First-principles data

Sr6PbFe4O10Br4Cl2 (P-4m2); r²SCAN+U; maximum local magnetic moment 3.78 Bohr magnetons; magnetization 0.00 T; ferromagnetic stabilization energy relative to the lowest competing magnetic order -296 meV per magnetic atom
rhombohedral Mg<sub>3</sub>NiSi<sub>2</sub>O<sub>8</sub> (R-3m, No. 166); r²SCAN+U; maximum local magnetic moment 1.69 Bohr magnetons; magnetization 0.00 T; ferromagnetic stabilization energy relative to the lowest competing magnetic order -8 meV per magnetic atom
monoclinic Ni<sub>2</sub>(AsO<sub>4</sub>)F (Cc, No. 9); r²SCAN+U; maximum local magnetic moment 1.73 Bohr magnetons; magnetization 0.00 T; ferromagnetic stabilization energy relative to the lowest competing magnetic order -9 meV per magnetic atom
tetragonal SrPo<sub>3</sub> (I4/mmm, No. 139); r2SCAN meta-GGA (remark: the magnetic order is undecided); maximum local magnetic moment 0.22 Bohr magnetons; magnetization 0.05 T; magnitude of the spin polarization at the Fermi level 63 %; ferromagnetic stabilization energy relative to the lowest competing magnetic order 1 meV per magnetic atom
hexagonal Nb<sub>15</sub>Si<sub>4</sub>N<sub>21</sub> (P-6m2, No. 187); r2SCAN meta-GGA; maximum local magnetic moment 0.09 Bohr magnetons; magnetization 0.02 T; magnitude of the spin polarization at the Fermi level 16 %
tetragonal Ni<sub>5</sub>AlTe<sub>2</sub> (I4/mmm, No. 139); r²SCAN+rVV10 (remark: the magnetic order is undecided); maximum local magnetic moment 0.20 Bohr magnetons; magnetization 0.00 T; magnitude of the spin polarization at the Fermi level 0.00 %; ferromagnetic stabilization energy relative to the lowest competing magnetic order -1 meV per magnetic atom
tetragonal TiNbO<sub>4</sub> (I-4m2, No. 119); r2SCAN meta-GGA (remark: the magnetic order is undecided); maximum local magnetic moment 0.40 Bohr magnetons; magnetization 0.11 T; magnitude of the spin polarization at the Fermi level 79 %; ferromagnetic stabilization energy relative to the lowest competing magnetic order 6.2 meV per magnetic atom
cubic Ti<sub>3</sub>Tl (Pm-3n, No. 223); r2SCAN meta-GGA; maximum local magnetic moment 0.57 Bohr magnetons; magnetization 0.00 T; magnitude of the spin polarization at the Fermi level 0.00 %; ferromagnetic stabilization energy relative to the lowest competing magnetic order -14 meV per magnetic atom
tetragonal Mn<sub>2</sub>BiTe (P4/nmm, No. 129); r2SCAN meta-GGA; maximum local magnetic moment 4.09 Bohr magnetons; magnetization 0.00 T; magnitude of the spin polarization at the Fermi level 0.00 %; ferromagnetic stabilization energy relative to the lowest competing magnetic order -123 meV per magnetic atom
orthorhombic NiPd<sub>3</sub>O<sub>4</sub> (Pnnm, No. 58); r²SCAN+U; maximum local magnetic moment 1.59 Bohr magnetons; magnetization 0.00 T; ferromagnetic stabilization energy relative to the lowest competing magnetic order -6 meV per magnetic atom
triclinic Ba<sub>5</sub>Ni<sub>6</sub>O<sub>12</sub> (P1, No. 1); r²SCAN+U (remark: the magnetic order is undecided); maximum local magnetic moment 0.78 Bohr magnetons; magnetization 0.00 T; ferromagnetic stabilization energy relative to the lowest competing magnetic order -0.7 meV per magnetic atom
monoclinic Gd<sub>2</sub>MoO<sub>6</sub>; r2SCAN meta-GGA (remark: the magnetic order is undecided); maximum local magnetic moment 6.85 Bohr magnetons; magnetization 0.00 T; ferromagnetic stabilization energy relative to the lowest competing magnetic order -2 meV per magnetic atom
tetragonal Fe<sub>2</sub>PtCu (P4/mmm, No. 123); r2SCAN meta-GGA; maximum local magnetic moment 3.10 Bohr magnetons; magnetization 1.47 T; magnitude of the spin polarization at the Fermi level 62 %; ferromagnetic stabilization energy relative to the lowest competing magnetic order 58 meV per magnetic atom
Ac3Sb2S2 (I213); r2SCAN meta-GGA (remark: the magnetic order is undecided); maximum local magnetic moment 0.07 Bohr magnetons; magnetization 0.02 T; magnitude of the spin polarization at the Fermi level 6 %; ferromagnetic stabilization energy relative to the lowest competing magnetic order 1 meV per magnetic atom
monoclinic Mg<sub>8</sub>Ni<sub>3</sub>Mn<sub>2</sub>O<sub>13</sub> (Cm, No. 8); r²SCAN+U (remark: the magnetic order is undecided); maximum local magnetic moment 4.18 Bohr magnetons; magnetization 0.09 T; ferromagnetic stabilization energy relative to the lowest competing magnetic order -34 meV per magnetic atom
tetragonal MnCo<sub>2</sub>Al<sub>3</sub> (P4/mmm, No. 123); r2SCAN meta-GGA; maximum local magnetic moment 2.78 Bohr magnetons; magnetization 0.00 T; magnitude of the spin polarization at the Fermi level 0.00 %; ferromagnetic stabilization energy relative to the lowest competing magnetic order -17 meV per magnetic atom
monoclinic NiCo<sub>2</sub>(PO<sub>4</sub>)<sub>2</sub> (C2/m, No. 12); r²SCAN+U; maximum local magnetic moment 2.63 Bohr magnetons; magnetization 0.00 T; ferromagnetic stabilization energy relative to the lowest competing magnetic order -6 meV per magnetic atom
orthorhombic AcTiO<sub>3</sub> (Pnma, No. 62); r2SCAN meta-GGA (remark: the magnetic order is undecided); maximum local magnetic moment 0.65 Bohr magnetons; magnetization 0.18 T; ferromagnetic stabilization energy relative to the lowest competing magnetic order 1 meV per magnetic atom
hexagonal Ti<sub>4</sub>Se<sub>3</sub>S (P-6m2, No. 187); r2SCAN meta-GGA; maximum local magnetic moment 0.94 Bohr magnetons; magnetization 0.00 T; magnitude of the spin polarization at the Fermi level 0.00 %; ferromagnetic stabilization energy relative to the lowest competing magnetic order -35 meV per magnetic atom
tetragonal PaSn<sub>4</sub> (P4/mmm, No. 123); r2SCAN meta-GGA; maximum local magnetic moment 0.58 Bohr magnetons; magnetization 0.00 T; magnitude of the spin polarization at the Fermi level 0.00 %
hexagonal Ho<sub>3</sub>Zr<sub>2</sub>Al<sub>4</sub> (P6<sub>3</sub>/mcm, No. 193); r2SCAN meta-GGA (remark: 4f moments left out); maximum local magnetic moment 0.65 Bohr magnetons; magnetization 0.17 T; magnitude of the spin polarization at the Fermi level 9 %; ferromagnetic stabilization energy relative to the lowest competing magnetic order 28 meV per magnetic atom
triclinic Cs<sub>5</sub>NiO<sub>2</sub>(O<sub>2</sub>)<sub>2</sub> (P-1, No. 2); r²SCAN+U (remark: the magnetic order is undecided); maximum local magnetic moment 0.72 Bohr magnetons; magnetization 0.04 T; magnitude of the spin polarization at the Fermi level 99 %; ferromagnetic stabilization energy relative to the lowest competing magnetic order 0.0 meV per magnetic atom
monoclinic Cs<sub>3</sub>NiO<sub>2</sub>(O<sub>2</sub>) (P2<sub>1</sub>/c, No. 14); r²SCAN+U; maximum local magnetic moment 1.33 Bohr magnetons; magnetization 0.06 T; ferromagnetic stabilization energy relative to the lowest competing magnetic order -3.1 meV per magnetic atom
β-Cu<sub>3</sub>V<sub>2</sub>O<sub>8</sub>; r²SCAN+U; maximum local magnetic moment 0.71 Bohr magnetons; magnetization 0.00 T; ferromagnetic stabilization energy relative to the lowest competing magnetic order -8 meV per magnetic atom
Sc4Tc3In (Pmma); r2SCAN meta-GGA; maximum local magnetic moment 1.16 Bohr magnetons; magnetization 0.00 T; magnitude of the spin polarization at the Fermi level 0.00 %; ferromagnetic stabilization energy relative to the lowest competing magnetic order -38 meV per magnetic atom
NbMoGa6 (P4/mmm); DFT (PBEsol) (remark: the magnetic order is undecided); maximum local magnetic moment 0.35 Bohr magnetons; magnetization 0.04 T; magnitude of the spin polarization at the Fermi level 43 %; ferromagnetic stabilization energy relative to the lowest competing magnetic order 0.0 meV per magnetic atom
cubic NbV (Fd-3m, No. 227); r²SCAN+D4; maximum local magnetic moment 1.31 Bohr magnetons; magnetization 0.00 T; magnitude of the spin polarization at the Fermi level 0.00 %; ferromagnetic stabilization energy relative to the lowest competing magnetic order -42.1 meV per magnetic atom
cubic Ti<sub>4</sub>V<sub>3</sub>Co (Im-3m, No. 229); r2SCAN meta-GGA; maximum local magnetic moment 1.99 Bohr magnetons; magnetization 0.00 T; magnitude of the spin polarization at the Fermi level 0.00 %
tetragonal SrScGe (P4/nmm, No. 129); r2SCAN meta-GGA (remark: the magnetic order is undecided); maximum local magnetic moment 0.47 Bohr magnetons; magnetization 0.14 T; magnitude of the spin polarization at the Fermi level 98 %; ferromagnetic stabilization energy relative to the lowest competing magnetic order 0.0 meV per magnetic atom
K3Ni2SbO6 (P6322); r²SCAN+U; maximum local magnetic moment 1.71 Bohr magnetons; magnetization 0.00 T; ferromagnetic stabilization energy relative to the lowest competing magnetic order -1 meV per magnetic atom
trigonal Ca<sub>9</sub>In<sub>3</sub>O<sub>2</sub> (P-3m1, No. 164); r2SCAN meta-GGA (remark: the magnetic order is undecided); maximum local magnetic moment 0.15 Bohr magnetons; magnetization 0.01 T
tetragonal CoSnTa<sub>2</sub>O<sub>8</sub> (P-42<sub>1</sub>m, No. 113); r²SCAN+U; maximum local magnetic moment 2.62 Bohr magnetons; magnetization 0.00 T; ferromagnetic stabilization energy relative to the lowest competing magnetic order -3 meV per magnetic atom